First-principles data

La3GaTe2 (C2/m), temperature: 300, mass of: Te, mass: 50.0
functional: Boltzmann equation in r²SCAN, with Te's mass set to 50
remark: without scattering by electrons; metallic, and in good metals electrons carry most of the heat; the lattice part leaves out scattering by electrons, so may be too high
κl,avg (300 K, BTE, r2SCAN, mass of one element modified): 7.94 W/mK
lattice thermal conductivity along the most conductive direction at 300 K (BTE, r2SCAN, atomic mass of one element changed): 8.59 W/mK
smallest principal component of the lattice thermal conductivity tensor at 300 K from the Boltzmann transport equation with r²SCAN and a modified mass for one element: 7.51 W/mK
r2SCAN-BTE phonon thermal conductivity anisotropy factor (highest/lowest direction) at 300 K after changing the atomic mass of one element: 1.14
isotopically pure average lattice thermal conductivity at 300 K (r2SCAN, BTE, one element's mass changed): 7.97 W/mK
r2SCAN phonon thermal conductivity in the a direction at 300 K from Boltzmann transport theory with one element's mass artificially altered: 8.48 W/mK

Y2MgSe4 (Fd-3m), temperature: 300, mass of: Mg, mass: 200.6
functional: Boltzmann equation in r²SCAN, with Mg's mass set to 200.6
κl,avg (300 K, BTE, r2SCAN, mass of one element modified): 4.19 W/mK
lattice thermal conductivity along the most conductive direction at 300 K (BTE, r2SCAN, atomic mass of one element changed): 4.19 W/mK
smallest principal component of the lattice thermal conductivity tensor at 300 K from the Boltzmann transport equation with r²SCAN and a modified mass for one element: 4.19 W/mK
r2SCAN-BTE phonon thermal conductivity anisotropy factor (highest/lowest direction) at 300 K after changing the atomic mass of one element: 1.00
isotopically pure average lattice thermal conductivity at 300 K (r2SCAN, BTE, one element's mass changed): 4.26 W/mK
mean relative phonon linewidth at 300 K (BTE, r2SCAN, one element's mass changed): 1.39 %

orthorhombic MgSiAsP (No. 24), temperature: 300, mass of: Mg, mass: 112.4
functional: Boltzmann equation in r²SCAN, with Mg's mass set to 112.4
κl,avg (300 K, BTE, r2SCAN, mass of one element modified): 10.75 W/mK
lattice thermal conductivity along the most conductive direction at 300 K (BTE, r2SCAN, atomic mass of one element changed): 11.13 W/mK
smallest principal component of the lattice thermal conductivity tensor at 300 K from the Boltzmann transport equation with r²SCAN and a modified mass for one element: 10.10 W/mK
r2SCAN-BTE phonon thermal conductivity anisotropy factor (highest/lowest direction) at 300 K after changing the atomic mass of one element: 1.10
isotopically pure average lattice thermal conductivity at 300 K (r2SCAN, BTE, one element's mass changed): 11.34 W/mK
mean relative phonon linewidth at 300 K (BTE, r2SCAN, one element's mass changed): 0.79 %

Mg2GeO4 (Fd-3m), temperature: 300, mass of: Ge, mass: 28.0
functional: Boltzmann equation in r²SCAN, with Ge's mass set to 28
κl,avg (300 K, BTE, r2SCAN, mass of one element modified): 42.40 W/mK
lattice thermal conductivity along the most conductive direction at 300 K (BTE, r2SCAN, atomic mass of one element changed): 42.40 W/mK
smallest principal component of the lattice thermal conductivity tensor at 300 K from the Boltzmann transport equation with r²SCAN and a modified mass for one element: 42.40 W/mK
r2SCAN-BTE phonon thermal conductivity anisotropy factor (highest/lowest direction) at 300 K after changing the atomic mass of one element: 1.00
isotopically pure average lattice thermal conductivity at 300 K (r2SCAN, BTE, one element's mass changed): 44.37 W/mK
mean relative phonon linewidth at 300 K (BTE, r2SCAN, one element's mass changed): 0.71 %

tetragonal Cd2SnSiP4 (No. 82), temperature: 300, mass of: Si, mass: 72.6
functional: Boltzmann equation in r²SCAN+rVV10, with Si's mass set to 72.6
κl,avg (300 K, BTE, r2SCAN, mass of one element modified): 13.48 W/mK
lattice thermal conductivity along the most conductive direction at 300 K (BTE, r2SCAN, atomic mass of one element changed): 14.06 W/mK
smallest principal component of the lattice thermal conductivity tensor at 300 K from the Boltzmann transport equation with r²SCAN and a modified mass for one element: 12.32 W/mK
r2SCAN-BTE phonon thermal conductivity anisotropy factor (highest/lowest direction) at 300 K after changing the atomic mass of one element: 1.14
isotopically pure average lattice thermal conductivity at 300 K (r2SCAN, BTE, one element's mass changed): 14.02 W/mK
mean relative phonon linewidth at 300 K (BTE, r2SCAN, one element's mass changed): 0.60 %

chalcopyrite AgAlSe2, temperature: 300, grain: 20, mass of: Se, mass: 127.6
functional: Boltzmann equation in r²SCAN+rVV10, with Se's mass set to 127.6
κl,avg (300 K, BTE, r2SCAN, mass of one element modified): 0.72 W/mK
lattice thermal conductivity along the most conductive direction at 300 K (BTE, r2SCAN, atomic mass of one element changed): 0.78 W/mK
smallest principal component of the lattice thermal conductivity tensor at 300 K from the Boltzmann transport equation with r²SCAN and a modified mass for one element: 0.60 W/mK
r2SCAN-BTE phonon thermal conductivity anisotropy factor (highest/lowest direction) at 300 K after changing the atomic mass of one element: 1.31
isotopically pure average lattice thermal conductivity at 300 K (r2SCAN, BTE, one element's mass changed): 0.72 W/mK
mean relative phonon linewidth at 300 K (BTE, r2SCAN, one element's mass changed): 5.03 %

trigonal CeGaSbO6 (No. 149), temperature: 300, grain: 20, mass of: Ce, mass: 40.0
functional: Boltzmann equation in r²SCAN, with Ce's mass set to 40
κl,avg (300 K, BTE, r2SCAN, mass of one element modified): 10.95 W/mK
lattice thermal conductivity along the most conductive direction at 300 K (BTE, r2SCAN, atomic mass of one element changed): 11.58 W/mK
smallest principal component of the lattice thermal conductivity tensor at 300 K from the Boltzmann transport equation with r²SCAN and a modified mass for one element: 9.69 W/mK
r2SCAN-BTE phonon thermal conductivity anisotropy factor (highest/lowest direction) at 300 K after changing the atomic mass of one element: 1.19
isotopically pure average lattice thermal conductivity at 300 K (r2SCAN, BTE, one element's mass changed): 11.00 W/mK
mean relative phonon linewidth at 300 K (BTE, r2SCAN, one element's mass changed): 1.57 %

trigonal CaAs2O6 (No. 162), temperature: 300, mass of: Ca, mass: 87.6
functional: Boltzmann equation in r²SCAN, with Ca's mass set to 87.6
κl,avg (300 K, BTE, r2SCAN, mass of one element modified): 14.83 W/mK
lattice thermal conductivity along the most conductive direction at 300 K (BTE, r2SCAN, atomic mass of one element changed): 18.22 W/mK
smallest principal component of the lattice thermal conductivity tensor at 300 K from the Boltzmann transport equation with r²SCAN and a modified mass for one element: 8.03 W/mK
r2SCAN-BTE phonon thermal conductivity anisotropy factor (highest/lowest direction) at 300 K after changing the atomic mass of one element: 2.27
isotopically pure average lattice thermal conductivity at 300 K (r2SCAN, BTE, one element's mass changed): 15.08 W/mK
mean relative phonon linewidth at 300 K (BTE, r2SCAN, one element's mass changed): 0.84 %

orthorhombic Ga4Se3 (No. 58), temperature: 300, mass of: Ga, mass: 114.8
functional: Boltzmann equation in r²SCAN+rVV10, with Ga's mass set to 114.8
κl,avg (300 K, BTE, r2SCAN, mass of one element modified): 1.05 W/mK
isotopically pure average lattice thermal conductivity at 300 K (r2SCAN, BTE, one element's mass changed): 1.07 W/mK
mean relative phonon linewidth at 300 K (BTE, r2SCAN, one element's mass changed): 3.10 %
share of κ_lat due to interband phonon tunnelling at 300 K (r2SCAN, Boltzmann equation, mass substitution on one element): 14.00 %
4-phonon to total scattering rate ratio τ_4ph⁻¹/τ_tot⁻¹ for heat-carrying modes with one element's mass rescaled (phonon BTE, r2SCAN, 300 K): 16.0 %
mean free path Λ50 at which the normalized cumulative κ_lat reaches 0.5 (r²SCAN BTE, one element's mass modified, T = 300 K): 26.7 nm

PdRhO2 delafossite, temperature: 300, mass of: O, mass: 48.0
functional: Boltzmann equation in r²SCAN, with O's mass set to 48
remark: without scattering by electrons; metallic, and in good metals electrons carry most of the heat; the lattice part leaves out scattering by electrons, so may be too high
κl,avg (300 K, BTE, r2SCAN, mass of one element modified): 48.03 W/mK
lattice thermal conductivity along the most conductive direction at 300 K (BTE, r2SCAN, atomic mass of one element changed): 52.94 W/mK
smallest principal component of the lattice thermal conductivity tensor at 300 K from the Boltzmann transport equation with r²SCAN and a modified mass for one element: 45.57 W/mK
r2SCAN-BTE phonon thermal conductivity anisotropy factor (highest/lowest direction) at 300 K after changing the atomic mass of one element: 1.16
isotopically pure average lattice thermal conductivity at 300 K (r2SCAN, BTE, one element's mass changed): 49.59 W/mK
r2SCAN phonon thermal conductivity in the a direction at 300 K from Boltzmann transport theory with one element's mass artificially altered: 45.57 W/mK

tetragonal La2Sc2Ga2O (No. 139), temperature: 300, mass of: La, mass: 87.6
functional: Boltzmann equation in r²SCAN, with La's mass set to 87.6
remark: without scattering by electrons; metallic, and in good metals electrons carry most of the heat; the lattice part leaves out scattering by electrons, so may be too high
κl,avg (300 K, BTE, r2SCAN, mass of one element modified): 8.04 W/mK
lattice thermal conductivity along the most conductive direction at 300 K (BTE, r2SCAN, atomic mass of one element changed): 10.58 W/mK
smallest principal component of the lattice thermal conductivity tensor at 300 K from the Boltzmann transport equation with r²SCAN and a modified mass for one element: 2.96 W/mK
r2SCAN-BTE phonon thermal conductivity anisotropy factor (highest/lowest direction) at 300 K after changing the atomic mass of one element: 3.57
isotopically pure average lattice thermal conductivity at 300 K (r2SCAN, BTE, one element's mass changed): 8.12 W/mK
r2SCAN phonon thermal conductivity in the a direction at 300 K from Boltzmann transport theory with one element's mass artificially altered: 10.58 W/mK

tetragonal CuHg2AlS4 (No. 82), temperature: 300, mass of: Hg, mass: 65.0
functional: Boltzmann equation in r²SCAN, with Hg's mass set to 65
κl,avg (300 K, BTE, r2SCAN, mass of one element modified): 1.72 W/mK
lattice thermal conductivity along the most conductive direction at 300 K (BTE, r2SCAN, atomic mass of one element changed): 1.87 W/mK
smallest principal component of the lattice thermal conductivity tensor at 300 K from the Boltzmann transport equation with r²SCAN and a modified mass for one element: 1.64 W/mK
r2SCAN-BTE phonon thermal conductivity anisotropy factor (highest/lowest direction) at 300 K after changing the atomic mass of one element: 1.14
isotopically pure average lattice thermal conductivity at 300 K (r2SCAN, BTE, one element's mass changed): 1.72 W/mK
mean relative phonon linewidth at 300 K (BTE, r2SCAN, one element's mass changed): 5.19 %

tetragonal Li2SrSiO4 (No. 121), temperature: 300, mass of: Sr, mass: 40.1
functional: Boltzmann equation in r²SCAN, with Sr's mass set to 40.1
κl,avg (300 K, BTE, r2SCAN, mass of one element modified): 6.69 W/mK
lattice thermal conductivity along the most conductive direction at 300 K (BTE, r2SCAN, atomic mass of one element changed): 7.33 W/mK
smallest principal component of the lattice thermal conductivity tensor at 300 K from the Boltzmann transport equation with r²SCAN and a modified mass for one element: 5.40 W/mK
r2SCAN-BTE phonon thermal conductivity anisotropy factor (highest/lowest direction) at 300 K after changing the atomic mass of one element: 1.36
isotopically pure average lattice thermal conductivity at 300 K (r2SCAN, BTE, one element's mass changed): 6.74 W/mK
mean relative phonon linewidth at 300 K (BTE, r2SCAN, one element's mass changed): 2.26 %

SrScIO6 (P312), temperature: 300, mass of: Sc, mass: 118.7
functional: Boltzmann equation in r²SCAN, with Sc's mass set to 118.7
κl,avg (300 K, BTE, r2SCAN, mass of one element modified): 5.71 W/mK
lattice thermal conductivity along the most conductive direction at 300 K (BTE, r2SCAN, atomic mass of one element changed): 6.61 W/mK
smallest principal component of the lattice thermal conductivity tensor at 300 K from the Boltzmann transport equation with r²SCAN and a modified mass for one element: 3.90 W/mK
r2SCAN-BTE phonon thermal conductivity anisotropy factor (highest/lowest direction) at 300 K after changing the atomic mass of one element: 1.69
isotopically pure average lattice thermal conductivity at 300 K (r2SCAN, BTE, one element's mass changed): 5.72 W/mK
mean relative phonon linewidth at 300 K (BTE, r2SCAN, one element's mass changed): 1.34 %

monoclinic CuMnGaS3 (No. 8), temperature: 300, mass of: S, mass: 79.0
functional: Boltzmann equation in r²SCAN, with S's mass set to 79
remark: without scattering by spins
κl,avg (300 K, BTE, r2SCAN, mass of one element modified): 6.57 W/mK
lattice thermal conductivity along the most conductive direction at 300 K (BTE, r2SCAN, atomic mass of one element changed): 7.41 W/mK
smallest principal component of the lattice thermal conductivity tensor at 300 K from the Boltzmann transport equation with r²SCAN and a modified mass for one element: 5.92 W/mK
r2SCAN-BTE phonon thermal conductivity anisotropy factor (highest/lowest direction) at 300 K after changing the atomic mass of one element: 1.25
isotopically pure average lattice thermal conductivity at 300 K (r2SCAN, BTE, one element's mass changed): 6.60 W/mK
r2SCAN phonon thermal conductivity in the a direction at 300 K from Boltzmann transport theory with one element's mass artificially altered: 5.97 W/mK

pyrochlore Sm2Sn2O7, temperature: 300, mass of: Sn, mass: 195.1
functional: Boltzmann equation in r²SCAN, with Sn's mass set to 195.1
κl,avg (300 K, BTE, r2SCAN, mass of one element modified): 5.71 W/mK
lattice thermal conductivity along the most conductive direction at 300 K (BTE, r2SCAN, atomic mass of one element changed): 5.71 W/mK
smallest principal component of the lattice thermal conductivity tensor at 300 K from the Boltzmann transport equation with r²SCAN and a modified mass for one element: 5.71 W/mK
r2SCAN-BTE phonon thermal conductivity anisotropy factor (highest/lowest direction) at 300 K after changing the atomic mass of one element: 1.00
isotopically pure average lattice thermal conductivity at 300 K (r2SCAN, BTE, one element's mass changed): 5.77 W/mK
mean relative phonon linewidth at 300 K (BTE, r2SCAN, one element's mass changed): 2.99 %

tetragonal Ga4SnSb2Se (No. 121), temperature: 300, mass of: Se, mass: 127.6
functional: Boltzmann equation in r²SCAN+rVV10, with Se's mass set to 127.6
κl,avg (300 K, BTE, r2SCAN, mass of one element modified): 12.15 W/mK
lattice thermal conductivity along the most conductive direction at 300 K (BTE, r2SCAN, atomic mass of one element changed): 12.65 W/mK
smallest principal component of the lattice thermal conductivity tensor at 300 K from the Boltzmann transport equation with r²SCAN and a modified mass for one element: 11.14 W/mK
r2SCAN-BTE phonon thermal conductivity anisotropy factor (highest/lowest direction) at 300 K after changing the atomic mass of one element: 1.14
isotopically pure average lattice thermal conductivity at 300 K (r2SCAN, BTE, one element's mass changed): 12.35 W/mK
mean relative phonon linewidth at 300 K (BTE, r2SCAN, one element's mass changed): 0.95 %

Y2ZrO5 (Pnma), temperature: 300, mass of: Zr, mass: 27.0
functional: Boltzmann equation in r²SCAN, with Zr's mass set to 27
κl,avg (300 K, BTE, r2SCAN, mass of one element modified): 5.59 W/mK
lattice thermal conductivity along the most conductive direction at 300 K (BTE, r2SCAN, atomic mass of one element changed): 7.99 W/mK
smallest principal component of the lattice thermal conductivity tensor at 300 K from the Boltzmann transport equation with r²SCAN and a modified mass for one element: 4.22 W/mK
r2SCAN-BTE phonon thermal conductivity anisotropy factor (highest/lowest direction) at 300 K after changing the atomic mass of one element: 1.90
isotopically pure average lattice thermal conductivity at 300 K (r2SCAN, BTE, one element's mass changed): 5.62 W/mK
mean relative phonon linewidth at 300 K (BTE, r2SCAN, one element's mass changed): 2.40 %

CuBe2GaS4 (I-42m), temperature: 300, mass of: S, mass: 33.0
functional: Boltzmann equation in r²SCAN, with S's mass set to 33
κl,avg (300 K, BTE, r2SCAN, mass of one element modified): 20.16 W/mK
lattice thermal conductivity along the most conductive direction at 300 K (BTE, r2SCAN, atomic mass of one element changed): 21.35 W/mK
smallest principal component of the lattice thermal conductivity tensor at 300 K from the Boltzmann transport equation with r²SCAN and a modified mass for one element: 17.79 W/mK
r2SCAN-BTE phonon thermal conductivity anisotropy factor (highest/lowest direction) at 300 K after changing the atomic mass of one element: 1.20
isotopically pure average lattice thermal conductivity at 300 K (r2SCAN, BTE, one element's mass changed): 20.61 W/mK
mean relative phonon linewidth at 300 K (BTE, r2SCAN, one element's mass changed): 0.80 %

stannite-type Cu2HgGeTe4, temperature: 300, mass of: Hg, mass: 112.4
functional: Boltzmann equation in r²SCAN+rVV10, with Hg's mass set to 112.4
remark: without scattering by electrons
κl,avg (300 K, BTE, r2SCAN, mass of one element modified): 3.48 W/mK
lattice thermal conductivity along the most conductive direction at 300 K (BTE, r2SCAN, atomic mass of one element changed): 3.75 W/mK
smallest principal component of the lattice thermal conductivity tensor at 300 K from the Boltzmann transport equation with r²SCAN and a modified mass for one element: 2.94 W/mK
r2SCAN-BTE phonon thermal conductivity anisotropy factor (highest/lowest direction) at 300 K after changing the atomic mass of one element: 1.28
isotopically pure average lattice thermal conductivity at 300 K (r2SCAN, BTE, one element's mass changed): 3.52 W/mK
r2SCAN phonon thermal conductivity in the a direction at 300 K from Boltzmann transport theory with one element's mass artificially altered: 3.75 W/mK

Mg2HgTe3 (Imm2), temperature: 300, mass of: Hg, mass: 24.3
functional: Boltzmann equation in r²SCAN+rVV10, with Hg's mass set to 24.3
κl,avg (300 K, BTE, r2SCAN, mass of one element modified): 3.83 W/mK
lattice thermal conductivity along the most conductive direction at 300 K (BTE, r2SCAN, atomic mass of one element changed): 4.43 W/mK
smallest principal component of the lattice thermal conductivity tensor at 300 K from the Boltzmann transport equation with r²SCAN and a modified mass for one element: 3.38 W/mK
r2SCAN-BTE phonon thermal conductivity anisotropy factor (highest/lowest direction) at 300 K after changing the atomic mass of one element: 1.31
isotopically pure average lattice thermal conductivity at 300 K (r2SCAN, BTE, one element's mass changed): 3.89 W/mK
mean relative phonon linewidth at 300 K (BTE, r2SCAN, one element's mass changed): 3.12 %

monoclinic Cu2Al2TeS3 (No. 5), temperature: 300, mass of: Al, mass: 69.7
functional: Boltzmann equation in r²SCAN, with Al's mass set to 69.7
κl,avg (300 K, BTE, r2SCAN, mass of one element modified): 6.90 W/mK
lattice thermal conductivity along the most conductive direction at 300 K (BTE, r2SCAN, atomic mass of one element changed): 7.69 W/mK
smallest principal component of the lattice thermal conductivity tensor at 300 K from the Boltzmann transport equation with r²SCAN and a modified mass for one element: 6.12 W/mK
r2SCAN-BTE phonon thermal conductivity anisotropy factor (highest/lowest direction) at 300 K after changing the atomic mass of one element: 1.26
isotopically pure average lattice thermal conductivity at 300 K (r2SCAN, BTE, one element's mass changed): 6.95 W/mK
mean relative phonon linewidth at 300 K (BTE, r2SCAN, one element's mass changed): 3.40 %

ZnGa2GeN4 (I-42m), temperature: 300, mass of: Zn, mass: 24.3
functional: Boltzmann equation in r²SCAN, with Zn's mass set to 24.3
κl,avg (300 K, BTE, r2SCAN, mass of one element modified): 97.62 W/mK
lattice thermal conductivity along the most conductive direction at 300 K (BTE, r2SCAN, atomic mass of one element changed): 103.06 W/mK
smallest principal component of the lattice thermal conductivity tensor at 300 K from the Boltzmann transport equation with r²SCAN and a modified mass for one element: 94.91 W/mK
r2SCAN-BTE phonon thermal conductivity anisotropy factor (highest/lowest direction) at 300 K after changing the atomic mass of one element: 1.09
isotopically pure average lattice thermal conductivity at 300 K (r2SCAN, BTE, one element's mass changed): 105.98 W/mK
mean relative phonon linewidth at 300 K (BTE, r2SCAN, one element's mass changed): 0.45 %

cubic MgZn3S4 (No. 215), temperature: 300, mass of: Mg, mass: 65.4
functional: Boltzmann equation in r²SCAN+rVV10, with Mg's mass set to 65.4
κl,avg (300 K, BTE, r2SCAN, mass of one element modified): 28.54 W/mK
lattice thermal conductivity along the most conductive direction at 300 K (BTE, r2SCAN, atomic mass of one element changed): 28.54 W/mK
smallest principal component of the lattice thermal conductivity tensor at 300 K from the Boltzmann transport equation with r²SCAN and a modified mass for one element: 28.54 W/mK
r2SCAN-BTE phonon thermal conductivity anisotropy factor (highest/lowest direction) at 300 K after changing the atomic mass of one element: 1.00
isotopically pure average lattice thermal conductivity at 300 K (r2SCAN, BTE, one element's mass changed): 31.56 W/mK
mean relative phonon linewidth at 300 K (BTE, r2SCAN, one element's mass changed): 1.63 %